According to DFT (r2SCAN), Co2NiCu6 (space group P-3m1) has a shear modulus μ of 65 GPa and a modulus of elasticity of 175 GPa.

According to r2SCAN+rVV10, WPN₃ (space group P6̄m2) has a shear modulus μ of 235 GPa and a modulus of elasticity of 578 GPa.

According to DFT (r2SCAN), YMn₂Si₂ (space group I4/mmm) has a shear modulus μ of 90 GPa and a modulus of elasticity of 219 GPa.

According to DFT-PBEsol, Co₂Ni₆Cu₂H₅ (space group P3̄m1) has a shear modulus μ of 79 GPa and a modulus of elasticity of 211 GPa.

At the DFT-PBEsol level, TiMoC₂ (space group P6₃/mmc) shows a shear modulus μ of 222 GPa and a modulus of elasticity of 541 GPa.

According to r2SCAN+U, Cr₂SiO₄ (space group Fddd) has a shear modulus μ of 67 GPa and a modulus of elasticity of 169 GPa.

According to r2SCAN+U, Fe₂MoO₆ (space group Cmc2₁) has a shear modulus μ of 25 GPa and a modulus of elasticity of 66 GPa.

According to DFT (r2SCAN), Sc₂PtAl (space group P4/mmm) has a shear modulus μ of 51 GPa and a modulus of elasticity of 133 GPa.

According to DFT (r2SCAN), Ti₂NbC₃ (space group Pnma) has a shear modulus μ of 211 GPa and a modulus of elasticity of 506 GPa.

At the DFT (r2SCAN) level, Sc2(CN2)3 (space group R-3c) shows a shear modulus μ of 32 GPa and a modulus of elasticity of 85 GPa.

According to DFT (r2SCAN), Zr3RuO (space group Cmcm) has a shear modulus μ of 74 GPa and a modulus of elasticity of 193 GPa.

According to r2SCAN+rVV10, wurtzite-derived Mg2SbN3 (space group Cmc21) has a shear modulus μ of 64 GPa and a modulus of elasticity of 164 GPa.

According to DFT (r2SCAN), MgNiPd₂ (space group P4/mmm) has a shear modulus μ of 51 GPa and a modulus of elasticity of 136 GPa.

At the r2SCAN+U level, Zn₂CoMnO₄ (space group Pm) shows a shear modulus μ of 35 GPa and a modulus of elasticity of 96 GPa.

At the DFT (r2SCAN) level, Ba₂LaTi₃H₃O₆ (space group P4/mmm) shows a shear modulus μ of 72 GPa and a modulus of elasticity of 183 GPa.

At the DFT (r2SCAN) level, MnAl (space group P4₂/mmc) shows a shear modulus μ of 66 GPa and a modulus of elasticity of 165 GPa.

At the r2SCAN+U level, Ni₁₀Re₂O₁₇ (space group P3̄) shows a shear modulus μ of 40 GPa and a modulus of elasticity of 96 GPa.

According to DFT (r2SCAN), Ti₄Cr₂Ge₅ (space group Ibam) has a shear modulus μ of 93 GPa and a modulus of elasticity of 221 GPa.

According to DFT (r2SCAN), zinc-blende BeO has a shear modulus μ of 166 GPa and a modulus of elasticity of 399 GPa. In experiments on BeO (P63mc), the Young's modulus is 345 GPa (ceramic, 99.5% pure). In experiments on BeO (bromellite, P63mc), the shear modulus is 162 GPa (298 K).

At the DFT (r2SCAN) level, Ta11Au2C9 (space group R-3m) shows a shear modulus μ of 130.9 GPa and a modulus of elasticity of 340 GPa.

At the r2SCAN+rVV10 level, 2H-WS₂ shows a shear modulus μ of 43 GPa and a modulus of elasticity of 105 GPa. In the lab, WS2 (P63/mmc) shows a Young's modulus of 302.4 GPa (monolayer).

At the DFT (r2SCAN) level, Ti6O (space group P-31m) shows a shear modulus μ of 70 GPa and a modulus of elasticity of 181 GPa.

According to r2SCAN+U+rVV10, Cu6Si8CO22F4 (space group P-1) has a shear modulus μ of 24 GPa and a modulus of elasticity of 61 GPa.

According to r2SCAN+U, FeF₃ (space group P4₂/mnm) has a shear modulus μ of 21 GPa and a modulus of elasticity of 54 GPa.

At the r2SCAN+rVV10 level, Ca2SBr2 (space group R-3m) shows a shear modulus μ of 14 GPa and a modulus of elasticity of 36 GPa.

At the r2SCAN+U level, CuSnO3 (space group Ibca) shows a shear modulus μ of 64 GPa and a modulus of elasticity of 171 GPa.

At the DFT (r2SCAN) level, olivine Mn₂GeO₄ shows a shear modulus μ of 44 GPa and a modulus of elasticity of 118 GPa.

At the DFT (r2SCAN) level, ThPaZr₂Sb₂ (space group I4mm) shows a shear modulus μ of 35 GPa and a modulus of elasticity of 94 GPa.

According to r2SCAN+U, MnTiO4 (space group Pmn21) has a shear modulus μ of 125 GPa and a modulus of elasticity of 318 GPa.

At the DFT (r2SCAN) level, α-Nb₂C (space group Pnma) shows a shear modulus μ of 127 GPa and a modulus of elasticity of 323 GPa.

At the DFT (r2SCAN) level, MnCoAl₂ (space group P4₂/mmc) shows a shear modulus μ of 85 GPa and a modulus of elasticity of 203 GPa.

At the DFT (r2SCAN) level, SrCr₄N₄ (space group I4/m) shows a shear modulus μ of 109 GPa and a modulus of elasticity of 268 GPa.